## W-Mo compound WMo₁₀ [C2/m], (100) facet, 4.8 Å film
r2SCAN+SOC results
remark: doubtful: it includes the strain energy of another functional's geometry
E_surf: 3.2 J m⁻²

## CsHgFCl₂(010) slab [P2₁/m], 11.2 Å film
PBEsol results
E_surf: 0.1 J m⁻²

## Mg₃S₂Se(100) slab [Immm], 7.4 Å film
MS-PBEl results
E_surf: 0.8 J m⁻²

## Nb₄AlC₂P(112̄0) slab [P6̄m2], 6.4 Å film
HSE06 results
remark: doubtful: it includes the strain energy of another functional's geometry
E_surf: 2.7 J m⁻²

## YFe4As2 [P42/mnm], (100) surface, 3.6 Å film
HSE06 results
remark: doubtful: it includes the strain energy of another functional's geometry
E_surf: 1.4 J m⁻²

## Ca-Mg-Y compound Ca₂Mg₃Y [P4/mmm], (110) facet, 10.8 Å film
HSE06 results
remark: doubtful: it includes the strain energy of another functional's geometry
E_surf: 0.7 J m⁻²

## Ca-Mg-Zn compound Ca₂Mg₄Zn [R3̄m], (0001) facet, 7.4 Å film
HSEsol results
remark: doubtful: it includes the strain energy of another functional's geometry
E_surf: 0.7 J m⁻²

## calcium hafnate(112̄0) slab [R3̄], 11.0 Å film
HSE06 results
E_surf: 1.3 J m⁻²

## Ba-Sr-Mg compound Ba₅Sr₄Mg [P4/mmm], (110) facet, 12.3 Å film
r2SCAN results
E_surf: 0.4 J m⁻²

## AgCu6 [Immm], (100) surface, 6.6 Å film
HISS results
remark: doubtful: it includes the strain energy of another functional's geometry
E_surf: 1.3 J m⁻²

## MnFe3Co [Imm2], (110) surface, 4.0 Å film
PET-OMat-S (machine-learned potential) results
E_surf: 2.4 J m⁻²

## Zr-In-Ga compound ZrIn₂Ga [I4/mmm], (100) facet, 6.1 Å film
PET-OMAD-S (machine-learned potential) results
E_surf: 1.3 J m⁻²

## Sr-Ag-Al compound Sr₂AgAl [P2₁/m], (010) facet, 9.3 Å film
r2SCAN+SOC results
E_surf: 0.7 J m⁻²

## W-Mo compound W₅Mo [C2/m], (110) facet, 9.0 Å film
r2SCAN results
E_surf: 4.0 J m⁻²

## RbCl2F [P4/mmm], (110) surface, 8.4 Å film
WC results
E_surf: 0.1 J m⁻²

## Mg-Co-Ga compound MgCoGa₂ [P2₁/c], (010) facet, 7.1 Å film
TM results
remark: doubtful: it includes the strain energy of another functional's geometry
E_surf: 1.9 J m⁻²

## Rh-Cu compound Rh₅Cu [P4/mmm], (101) facet, 5.2 Å film
HSE06 results
remark: doubtful: it includes the strain energy of another functional's geometry
E_surf: 2.4 J m⁻²

## Nb-In compound Nb₃In [P4/mmm], (110) facet, 4.8 Å film
PBEsol results
E_surf: 1.9 J m⁻²

## Ta2WMo3N4 [P4mm], (110) surface, 6.4 Å film
BEEF-vdW results
remark: doubtful: it includes the strain energy of another functional's geometry
E_surf: 2.2 J m⁻²

## W6Ag [C2/m], (001) surface, 10.5 Å film
PET-OMat-S (machine-learned potential) results
E_surf: 3.9 J m⁻²

## scandium copper phosphide (ScCu₄P₂) [R3̄m], (112̄0) facet, 5.9 Å film
r2SCAN results
E_surf: 1.3 J m⁻²

## strontium zirconium palladium telluride (SrZrPdTe₃) [P2₁/m], (010) facet, 4.1 Å film
BEEF-vdW results
remark: doubtful: it includes the strain energy of another functional's geometry
E_surf: 0.4 J m⁻²

## Ta-Mo-Ni-Al compound TaMoNiAl [F4̄3m], (110) facet, 4.3 Å film
HSE06 results
remark: doubtful: it includes the strain energy of another functional's geometry
E_surf: 2.2 J m⁻²

## ordered Mg₀.₂Hg₀.₈Te(010) slab [R3m], 6.9 Å film
SevenNet-l3i5 (machine-learned potential) results
remark: doubtful: the cell's symmetry or starting geometry may have kept it from a lower structure
E_surf: 0.1 J m⁻²